First-principles data

According to PET-MAD-S 1.6+D3(BJ) (machine-learned potential), a 2D slab of ZrSn3Se8 (P-3m1, no. 164) (2-layer-thick film) has a cleavage energy E_cl of 0.33 J/m2.
At the PBE level, a neutral iron vacancy (next to 8 Fe) in Fe7Co (Im-3m, no. 229) (32-atom simulation cell) shows an average nearest-neighbor outward relaxation at the defect site of -0.087 Å and a largest atomic shift in the host crystal of 0.087 Å.
In the lab, Bi2Te3 (R-3m) shows an ionisation energy of 5.3 eV (photoemission threshold). At the r2SCAN+D3(BJ) level, a 2D slab of Bi2Te3 (bismuth telluride) (R-3m, no. 166) (1 monolayer) shows an E_vac − E_VBM of 5.59 eV.
At the r2SCAN level, a neutral strontium vacancy in Sr2ZnMoO6 (I4/m, no. 87) (30-atom simulation cell) shows an average nearest-neighbor outward relaxation at the defect site of 0.060 Å and a largest atomic shift in the host crystal of 0.324 Å.
At the PBE level, a (110) slab of W2GeSi3 (P4mm, no. 99) (9.2 Å thick layer) shows an E_vac − E_F of 4.39 eV.
According to PBEsol, Li3LaCSe (P3m1, no. 156) (remark: doubtful: it includes the strain energy of another functional's geometry) has a formation energy of -0.57 eV/atom.
At the LDA level, CaAgGe (P-62m, no. 189) shows a density of states within about 0.4 eV of the Fermi energy of 0.543 states/eV per atom.
At the PET-OMat-S (machine-learned potential) level, HfZrNbN3 (Imm2, no. 44) shows an atomic volume of 11.6 Å³ per atom.
According to r2SCAN, a neutral tantalum vacancy (site 2 of 2) in Ta3Nb2C5 (C2/m, no. 12) (30-atom simulation cell) has a density of states within about 0.4 eV of the Fermi energy of 0.256 states/eV per atom.
At the PBEsol level, a 2D slab of YOI (yttrium oxyiodide) (P4/nmm, no. 129) (3-layer-thick film) shows an E_vac − E_VBM of 6.28 eV.
According to PBE, Ru4Al3Ge (Im-3m, no. 229) has a bulk modulus B_0 of 212 GPa.
At the PBE level, a (110) slab of Mg4ZnO5 (C2/m, no. 12) (8.5 Å thick layer) shows an E_vac − E_VBM of 4.94 eV.
According to GLLB-SC, Ga4N3Cl3 (Cm, no. 8) (remark: doubtful) has a directional harmonic mean hole mass ⟨1/m_h*⟩⁻¹ of 6.582 m_e.
According to PET-OMat-S (machine-learned potential), a 2D slab of B2CTe (R3m, no. 160) (1 monolayer) (remark: doubtful: it includes the strain energy of another functional's geometry) has a formation energy of 0.72 eV/atom.
At the LDA level, As substituting for S in a sheet of Al2SeS (1 in 8) shows an E_vac − E_VBM of 5.55 eV.
According to LAK, a neutral phosphorus vacancy in Al3PAs2 (P3m1, no. 156) (+1.2% biaxial strain in the (0001) plane (cubic {111}), 24-atom supercell) (remark: doubtful: the moment doesn't fit the electron count, so bands are partly filled on this k-mesh) has a calculated max. energy gap near E_F of 0.401 eV and a calculated energy of the lowest unoccupied state relative to the highest occupied state of 0.000 eV.